Calculated properties

a-InGaZnO4, O atom (of those within 4 Å) whose 1s level changes most at an O vacancy holding one H (charge -1; with two electrons trapped on metals) by HSE06 ΔSCF on r2SCAN geometries (remark: not checked against measurements; a learned potential made the glass; without the cell's charged background, about 0.2 eV higher per unit of positive charge; some sites may ionize in a larger cell; some sites aren't minima in HSE06; some sites include a lasting rearrangement of the glass; most sites are probably less stable than at charge +1) => ΔEB(O 1s) relative to the O average in the defect-free film (mean of 47 sites) -0.47 eV, lowest O 1s core-level shift among 47 sites, relative to the mean O 1s binding energy of the defect-free film -1.33 eV, Eb(O 1s, highest of 47 sites) − Eb(O 1s, defect-free film mean) 0.93 eV, mean core-level binding-energy shift ΔEB of O 1s (4 sites bonded to 2 Ga and 1 Zn, zero at the O average of the defect-free film) -0.20 eV, mean core-level binding-energy shift ΔEB of O 1s (4 sites bonded to 1 Ga and 2 Zn, zero at the O average of the defect-free film) -0.76 eV, mean core-level binding-energy shift ΔEB of O 1s (8 sites bonded to 2 In and 1 Ga, zero at the O average of the defect-free film) -0.29 eV